Computed values

Task: estimate the r2SCAN result for an O atom (neighbours Ga at 1.86 Å (which has 3 O), Zn at 1.98 Å (4 O), Zn at 2.14 Å (4 O), Zn at 2.22 Å (4 O); 2.78 Å from the defect) at an O vacancy (charge +1; the missing O was bonded to 1 Ga and 2 Zn; nearest metals Ga at 1.7 Å, Zn at 1.9 Å, Zn at 2.3 Å, Zn at 3.3 Å and Zn at 3.6 Å) in Ga-Zn-O in the amorphous phase (Ga:Zn at. ratio 1:5) (remark: not checked against measurements; a learned potential made the glass; the structure isn't a minimum in HSE06; this form is never the stable one in HSE06).
Answer: A_iso(¹⁷O) -34.5 MHz, ¹⁷O hyperfine principal value (smallest in magnitude) -22.7 MHz, ¹⁷O hyperfine principal value (intermediate in magnitude) -22.8 MHz and principal ¹⁷O hyperfine coupling constant of largest magnitude -58.1 MHz

Q: What does LAK on r2SCAN geometries give for an O atom (neighbours In at 2.08 Å (which has 5 O), In at 2.08 Å (5 O), In at 2.18 Å (5 O); 2.66 Å from the defect) at an O vacancy (charge +1; the missing O was bonded to 2 In and 2 Zn; nearest metals Zn at 1.9 Å, In at 2.1 Å, In at 2.4 Å, Ga at 3.0 Å and Zn at 3.4 Å) in amorphous InGaZnO4 (remark: not checked against measurements; a learned potential made the glass; it may ionize in a larger cell; this form is never the stable one in HSE06)?
A: The A_iso(¹⁷O) is -43.4 MHz, the ¹⁷O hyperfine principal value (smallest in magnitude) is -35.8 MHz, the ¹⁷O hyperfine principal value (intermediate in magnitude) is -36.1 MHz and the principal ¹⁷O hyperfine coupling constant of largest magnitude is -58.4 MHz.

Task: estimate the HSE06 on r2SCAN geometries result for an O atom (neighbours Zn at 1.97 Å (which has 4 O), Zn at 2.03 Å (4 O), Zn at 2.15 Å (4 O), In at 2.19 Å (4 O); 3.52 Å from the defect) at an O vacancy (charge +1; the missing O was bonded to 2 In and 1 Zn; nearest metals Zn at 1.8 Å, In at 2.2 Å, In at 2.3 Å, Zn at 3.2 Å and Zn at 3.3 Å) in In-Zn-O in the amorphous phase (In:Zn at. ratio 1:3) (remark: not checked against measurements; a learned potential made the glass; it may ionize in a larger cell; this form is never the stable one in HSE06).
Answer: A_iso(¹⁷O) -43.7 MHz, ¹⁷O hyperfine principal value (smallest in magnitude) -32.4 MHz, ¹⁷O hyperfine principal value (intermediate in magnitude) -32.5 MHz and principal ¹⁷O hyperfine coupling constant of largest magnitude -66.3 MHz

Task: estimate the HSE06 on r2SCAN geometries result for an O atom (neighbours Ga at 1.93 Å (which has 4 O), Ga at 2.17 Å (6 O), In at 2.19 Å (6 O), In at 2.36 Å (6 O); 2.62 Å from the defect) at an O vacancy holding two H (charge +1; as H2; the missing O was bonded to 3 Ga; nearest metals Ga at 2.2 Å, Ga at 2.2 Å, Ga at 2.5 Å, In at 3.5 Å and Ga at 3.7 Å) in amorphous In-Ga oxide (In:Ga = 1:5) (remark: not checked against measurements; a learned potential made the glass; it may ionize in a larger cell; this form is never the stable one in HSE06).
Answer: A_iso(¹⁷O) -44.8 MHz, ¹⁷O hyperfine principal value (smallest in magnitude) -36.4 MHz, ¹⁷O hyperfine principal value (intermediate in magnitude) -36.6 MHz and principal ¹⁷O hyperfine coupling constant of largest magnitude -61.2 MHz

Task: estimate the HSE06 on r2SCAN geometries result for an O atom (neighbours Ga at 1.88 Å (which has 4 O), Ga at 1.89 Å (4 O), Ga at 1.90 Å (3 O); 3.1 Å from the defect) at an O vacancy (charge +1; the missing O was bonded to 2 In, 1 Ga and 1 Zn; nearest metals Ga at 1.8 Å, In at 2.2 Å, In at 2.6 Å, Zn at 2.7 Å and Ga at 3.7 Å) in a-In–Ga–Zn–O with cation ratio In:Ga:Zn = 3:1:2 (remark: not checked against measurements; a learned potential made the glass; it may ionize in a larger cell; this form is never the stable one in HSE06).
Answer: A_iso(¹⁷O) -68.0 MHz, ¹⁷O hyperfine principal value (smallest in magnitude) -58.0 MHz, ¹⁷O hyperfine principal value (intermediate in magnitude) -58.4 MHz and principal ¹⁷O hyperfine coupling constant of largest magnitude -87.6 MHz

Q: What does r2SCAN give for an O atom (neighbours In at 2.13 Å (which has 5 O), In at 2.14 Å (6 O), In at 2.18 Å (4 O), Zn at 2.23 Å (4 O); 2.82 Å from the defect) at an O vacancy (charge +1; the missing O was bonded to 3 In and 1 Zn; nearest metals In at 2.1 Å, In at 2.5 Å, Zn at 2.6 Å, In at 2.9 Å and Zn at 3.4 Å) in In-Zn-O in the amorphous phase (In:Zn at. ratio 1:1) (remark: not checked against measurements; a learned potential made the glass; it may ionize in a larger cell; this form is never the stable one in HSE06)?
A: The A_iso(¹⁷O) is -65.1 MHz, the ¹⁷O hyperfine principal value (smallest in magnitude) is -54.5 MHz, the ¹⁷O hyperfine principal value (intermediate in magnitude) is -54.6 MHz and the principal ¹⁷O hyperfine coupling constant of largest magnitude is -86.2 MHz.

Q: What does HSE06 on r2SCAN geometries give for an O atom (neighbours Zn at 2.02 Å (which has 4 O), In at 2.10 Å (5 O), In at 2.32 Å (6 O), In at 2.57 Å (7 O); 2.91 Å from the defect) at an O vacancy (charge +1; the missing O was bonded to 2 In and 1 Ga; nearest metals Ga at 1.9 Å, In at 2.2 Å, In at 2.6 Å, In at 3.5 Å and In at 3.7 Å) in amorphous In-Ga-Zn oxide (In:Ga:Zn = 3:1:1) (remark: not checked against measurements; a learned potential made the glass; it may ionize in a larger cell; this form is never the stable one in HSE06)?
A: The A_iso(¹⁷O) is -60.3 MHz, the ¹⁷O hyperfine principal value (smallest in magnitude) is -52.6 MHz, the ¹⁷O hyperfine principal value (intermediate in magnitude) is -54.1 MHz and the principal ¹⁷O hyperfine coupling constant of largest magnitude is -74.0 MHz.

Q: What does HSE06 on r2SCAN geometries give for an O atom (neighbours Ga at 1.83 Å (which has 3 O), Ga at 1.85 Å (4 O), Zn at 2.04 Å (4 O); 3.05 Å from the defect) at an O vacancy holding one H (charge 0; as H on metal; the missing O was bonded to 2 Ga and 1 Zn; nearest metals Ga at 1.8 Å, Ga at 2.0 Å, Zn at 2.4 Å, Ga at 3.6 Å and Ga at 3.7 Å) in Ga-Zn-O in the amorphous phase (Ga:Zn at. ratio 1:1) (remark: not checked against measurements; a learned potential made the glass; this form is never the stable one in HSE06)?
A: The A_iso(¹⁷O) is -36.9 MHz, the ¹⁷O hyperfine principal value (smallest in magnitude) is -27.3 MHz, the ¹⁷O hyperfine principal value (intermediate in magnitude) is -27.7 MHz and the principal ¹⁷O hyperfine coupling constant of largest magnitude is -55.8 MHz.

Q: What does LAK on r2SCAN geometries give for an O atom (neighbours Zn at 1.89 Å (which has 4 O), In at 2.04 Å (5 O), In at 2.17 Å (5 O); 2.78 Å from the defect) at an O vacancy (charge +1; the missing O was bonded to 3 In and 2 Zn; nearest metals Zn at 1.8 Å, In at 2.2 Å, In at 2.4 Å, Zn at 2.5 Å and In at 2.7 Å) in In-Zn-O in the amorphous phase (In:Zn at. ratio 1:2) (remark: not checked against measurements; a learned potential made the glass; it may ionize in a larger cell; this form is never the stable one in HSE06)?
A: The A_iso(¹⁷O) is -26.0 MHz, the ¹⁷O hyperfine principal value (smallest in magnitude) is -19.3 MHz, the ¹⁷O hyperfine principal value (intermediate in magnitude) is -19.3 MHz and the principal ¹⁷O hyperfine coupling constant of largest magnitude is -39.3 MHz.

Q: What does LAK on r2SCAN geometries give for an O atom (neighbours Ga at 1.82 Å (which has 4 O), Zn at 1.87 Å (4 O), Zn at 1.95 Å (5 O); 2.42 Å from the defect) at interstitial H (charge 0; as H on metal; nearest metals Zn at 1.6 Å, Zn at 1.8 Å, Zn at 2.4 Å, Zn at 3.2 Å and Zn at 3.3 Å) in a-In–Ga–Zn–O with cation ratio In:Ga:Zn = 5:1:6 (remark: a learned potential made the glass; the structure isn't a minimum in HSE06; this form is never the stable one in HSE06)?
A: The A_iso(¹⁷O) is -33.4 MHz, the ¹⁷O hyperfine principal value (smallest in magnitude) is -12.0 MHz, the ¹⁷O hyperfine principal value (intermediate in magnitude) is -12.5 MHz and the principal ¹⁷O hyperfine coupling constant of largest magnitude is -75.6 MHz.

Q: What does r2SCAN give for an O atom (neighbours Ga at 1.87 Å (which has 4 O), Ga at 1.97 Å (5 O), Ga at 2.01 Å (5 O); 3.34 Å from the defect) at an O vacancy (charge +1; the missing O was bonded to 1 In, 1 Ga and 2 Zn; nearest metals Zn at 1.8 Å, Zn at 1.9 Å, Ga at 2.3 Å, In at 2.5 Å and Zn at 2.8 Å) in amorphous In-Ga-Zn oxide (In:Ga:Zn = 1:3:6) (remark: not checked against measurements; a learned potential made the glass; this form is never the stable one in HSE06)?
A: The A_iso(¹⁷O) is -43.3 MHz, the ¹⁷O hyperfine principal value (smallest in magnitude) is -36.0 MHz, the ¹⁷O hyperfine principal value (intermediate in magnitude) is -36.1 MHz and the principal ¹⁷O hyperfine coupling constant of largest magnitude is -57.8 MHz.

Q: What does r2SCAN give for an O atom (neighbours Ga at 1.93 Å (which has 3 O), Zn at 1.97 Å (4 O), Ga at 2.05 Å (5 O), In at 2.25 Å (5 O); 2.41 Å from the defect) at an O vacancy holding one H (charge 0; as H on metal; the missing O was bonded to 1 In and 2 Ga; nearest metals Ga at 1.8 Å, Ga at 1.9 Å, In at 2.2 Å, Ga at 3.5 Å and Ga at 3.8 Å) in a-In–Ga–Zn–O with cation ratio In:Ga:Zn = 2:3:1 (remark: not checked against measurements; a learned potential made the glass; this form is never the stable one in HSE06)?
A: The A_iso(¹⁷O) is -49.8 MHz, the ¹⁷O hyperfine principal value (smallest in magnitude) is -42.0 MHz, the ¹⁷O hyperfine principal value (intermediate in magnitude) is -42.1 MHz and the principal ¹⁷O hyperfine coupling constant of largest magnitude is -65.2 MHz.